Y2PdCuAl4 (space group Amm2, no. 38) by PET-MAD-S 1.6 (machine-learned potential) (remark: without LO-TO splitting) → highest zone-center phonon frequency 355 cm⁻¹
Sc6Ga2O (space group Fm-3m, no. 225) by HSE06 (remark: doubtful: it includes the strain energy of another functional's geometry) → formation energy -0.99 eV per atom
Lu2ZrRh (space group P4/mmm, no. 123) by r2SCAN (remark: without LO-TO splitting) → highest zone-center phonon frequency 133 cm⁻¹
TaPt (space group P4/nmm), +3% biaxial strain in the (100) plane by EAM (force field) → energy relative to the unstrained cell 9.454 meV/atom, mean in-plane stress, positive in tension 2.930 GPa
Hf2AlB6 (space group P6/mmm) by LDA+SOC → volume 9.1 Å³ per atom
CoC2N2S2 (space group C2/m, no. 12), under 1.5 GPa by rVV10 (remark: doubtful) → lowest optical phonon at the zone centre (negative if imaginary) 80.38 cm⁻¹
SnSi4Ge2C3 (space group Cm, no. 8) by r2SCAN → density of states within about 0.4 eV of the Fermi level 0.072 states/eV per atom, highest zone-centre vibration of the computed cell 750.2 cm⁻¹, energy of mixing from SnSi4Ge5 and SnSi4C5 in the Imm2 structure 310.3 meV/atom
In5Ga2P5As2 (space group R3m, no. 160), (0001)-plane biaxial strain: -0.75% by r2SCAN (remark: without LO-TO splitting) → highest zone-center phonon frequency 369 cm⁻¹
γ-MgH2 (space group Pbcn, no. 60), input cell of Pbcn symmetry by LDA → calculated smallest direct gap 3.446 eV
Ge4SF6 (space group R3, no. 146) by rVV10 → mean electron effective mass 0.90 electron masses
TiPd3Si8 (space group Pm-3m) by HSE06 → lowest optical phonon at the zone centre (negative if imaginary) -128.3 cm⁻¹
V3Cu2 (space group I4/mmm) by r2SCAN → lattice constant a 3.011 Å, lattice constant c 13.84 Å, density 7.411 g/cm³, mean distance to the nearest neighbour 2.517 Å, shortest distance from V to its first shell of neighbours 2.541 Å, longest distance from V to its first shell of neighbours 3.011 Å